Simulation summary

* BaGe3O4(11-20) surface in P-62c, No. 190: DFT-r2SCAN surface energy γ 0.39 J/m²
* SrEu2Zn in Cmcm: r²SCAN+rVV10 V/N 36.4 A^3/atom